Computed values

AgCuSb [F4̄3m], biaxial ε∥ = -4.5%, (001) plane by HSE => computed band gap 0.00 eV